DFT results

atomic B adsorbed on Ni-terminated δ-Ni2Si(100) (axes b < a < c) was studied in r²SCAN+rVV10//rev-vdW-DF2 (remark: the same calculation in rev-vdW-DF2 missed its lab check), where its formation energy with BH3(g) and H2(g) as reference states equals -0.47 eV.

Within HSE06, a vacancy on the O sublattice (V_O) in zinc(II) oxide (ground-state configuration in each charge state) (remark: not checked against measurements) is found to have a lowest principal value of the elastic dipole tensor for q = +2, E_F = E_VBM (positive = expansive) of 11.1 eV, an elastic dipole tensor, middle principal component, q = +2, E_F at VBM, positive if the defect expands the lattice of 14.4 eV and an elastic dipole tensor, max. principal value (q = +2, E_F at VBM, > 0 for expansion) of 14.4 eV.

gaseous CuCl (name: copper monochloride) was studied in binary-encounter-Bethe (BEB) theory on Hartree-Fock orbitals with an ωB97M-V threshold (remark: not checked against measurements; Hartree-Fock's electronic state may differ from DFT's), where its total electron-impact ionization cross section at 12 eV equals 0.533 Å², its total electron-impact ionization cross section at 15 eV equals 1.44 Å², its total electron-impact ionization cross section at 20 eV equals 2.89 Å², its total electron-impact ionization cross section at 30 eV equals 4.71 Å², its total electron-impact ionization cross section at 50 eV equals 6.29 Å² and its total electron-impact ionization cross section at 70 eV equals 6.72 Å².

Within optB88-vdW//r²SCAN+rVV10, the reaction Mo(CO)6 → Mo(CO)5* + CO* at a full inhibitor layer of trimethoxy(propyl)silane (bound by Si(nPr)(OMe)3 → SiC5H13O2* + CH2O* + ½ H2; 2.0 per nm²) on pristine Mo(110) (simulation cell cross-section 1.54 nm²) (remark: not checked against measurements; from a constrained structure, not a true saddle; other bonds change too; the inhibitors move aside, over an unknown barrier; the top may be a constrained point on the way into the layer) is found to have a ΔE_TS (vs. separated reactants) of 0.27 eV and a ΔE_TS, inhibited minus uninhibited surface, each at its best site of 4.59 eV.

The etch reaction 1/2 La2O3(s) + 3 Hacac(g) → La(acac)3(g) + 1.5 H2O(g) of bulk La2O3 in P-3m1 was studied in ωB97M-V//r²SCAN+rVV10 (remark: only r2SCAN+rVV10 has a lab check's verdict), where its energy of the overall reaction per atom removed equals -0.46 eV.

Within HSE06 ΔSCF on r²SCAN+rVV10 geometries, an O atom (bonded to Ru, and to Si of the surface; one of 2 alike) of intact adsorbed RuO4 on Si(111) with a full monolayer of H, one bound to each top Si atom (surface concentration Γ = 0.87 nm⁻²) (remark: not checked against measurements; at best metastable, as a reacted form is lower; a bond of the surface opens; less sure, as electrons probably drifted into a level that the hole pulls down) is found to have an O 1s BE shift (reference: O attached to Ru in RuO4 vapor) of -3.67 eV.

Within HSE06 (relaxed in HSE06), Cl at an interstitial site in amorphous In-Ga-Zn oxide (In:Ga:Zn = 1:2:1 at. ratio) (Fermi energy at E_C, chemical potential set by ½Cl2) (remark: a learned potential made the glass; not checked against measurements) is found to have a σ(E_f) over sites, q = -1 of 0.60 eV.

An O atom (bonded to 1 In and 3 Zn; 2.89 Å from the defect) (the lower in shift of 2 such) at an O vacancy holding one H (charge +1; as H on metal; the missing O was bonded to 1 In and 4 Zn; nearest metals Zn at 1.8 Å, Zn at 2.2 Å, In at 2.2 Å, Zn at 2.6 Å and Zn at 2.7 Å) in amorphous In-Zn oxide (In:Zn = 1:5) was studied in r2SCAN (remark: not checked against measurements; a learned potential made the glass; without the cell's charged background, about 0.2 eV higher per unit of positive charge; with the core hole its sign may differ), where its O 1s XPS binding energy shift (initial-state approximation) referenced to the mean of all O sites in the defect-free film equals -0.01 eV and its O 1s binding energy shift in the initial-state approximation, relative to the same atom without the defect equals -0.21 eV.